crystal, space group, theory, result
PtAg3Au4, #71, r²SCAN, states at the Fermi level per eV per atom of its element (Pt 5d) 0.37; states at the Fermi level per eV per atom of its element (Ag 4d) 0.039; states at the Fermi level per eV per atom of its element (Au 5d) 0.084
C18H17NO4, #4, HSE06, theoretical least direct gap 3.41 eV; theoretical band gap with spin-orbit coupling 3.24 eV